Bi3S6Sb, thin (110)-oriented layer, film thickness ~8 Å, plane indexed on the ordered lattice, O replacing the outermost S atoms; PBEsol; average nearest-neighbor distance: 2.302 Å; out-of-plane distance between the outermost atoms: 5.492 Å; distance from a substituent to the closest unsubstituted atom of the slab: 1.962 Å
Ir8Ru (1 1 0) surface [I4/mmm], film 17.2 angstroms in thickness; r²SCAN; average nearest-neighbor distance: 2.663 Å; geometric slab thickness excluding atomic radii: 15.16 Å; minimum interatomic distance: 2.619 Å
AlMnPtTi (1 1 0) surface [F-43m], film 8.5 angstroms in thickness; r²SCAN; average nearest-neighbor distance: 2.551 Å; geometric slab thickness excluding atomic radii: 7.178 Å; minimum interatomic distance: 2.513 Å
CoNi2Si3V3 (11-20) surface [P3m1], film 7.4 angstroms in thickness; r²SCAN; average nearest-neighbor distance: 2.252 Å; geometric slab thickness excluding atomic radii: 6.383 Å; minimum interatomic distance: 2.106 Å
AlCuNi2 (1 0 0) surface [I4/mmm], film 3.7 angstroms in thickness; r²SCAN; average nearest-neighbor distance: 2.405 Å; geometric slab thickness excluding atomic radii: 2.045 Å; minimum interatomic distance: 2.400 Å
Sr3Ir2Ga4 [C2/m], (010) surface, 8.9 Å film; PBEsol; average nearest-neighbor distance: 2.655 Å; geometric slab thickness excluding atomic radii: 7.060 Å; minimum interatomic distance: 2.376 Å
Cu2InPd3 (0 1 0) surface [Cmmm], film 6.2 angstroms in thickness; r²SCAN; average nearest-neighbor distance: 2.585 Å; geometric slab thickness excluding atomic radii: 4.520 Å; minimum interatomic distance: 2.544 Å
monoclinic fergusonite LuNbO4 (0 1 0) surface, film 5.4 angstroms in thickness; HSE06; average nearest-neighbor distance: 1.893 Å; geometric slab thickness excluding atomic radii: 4.612 Å; minimum interatomic distance: 1.831 Å
As3Fe2Ti4, thin (010)-oriented layer, ~11 Å slab cut parallel to {10-10} of the hexagonal parent structure, with Zr occupying the outermost Ti sites; PBEsol; average nearest-neighbor distance: 2.477 Å; out-of-plane distance between the outermost atoms: 10.21 Å; distance from a substituent to the closest unsubstituted atom of the slab: 2.776 Å
NiPt2Si4 (11-20) surface [R-3m], film 3.8 angstroms in thickness; r²SCAN; average nearest-neighbor distance: 2.294 Å; geometric slab thickness excluding atomic radii: 2.030 Å; minimum interatomic distance: 2.208 Å
Pd2Si2Sr (1 0 0) surface [I4/mmm], film 10.7 angstroms in thickness; r²SCAN; average nearest-neighbor distance: 2.582 Å; geometric slab thickness excluding atomic radii: 8.842 Å; minimum interatomic distance: 2.385 Å
GaHgSbTe (11-20) surface [R3m], film 6.6 angstroms in thickness; r²SCAN; average nearest-neighbor distance: 2.659 Å; geometric slab thickness excluding atomic radii: 4.924 Å; minimum interatomic distance: 2.593 Å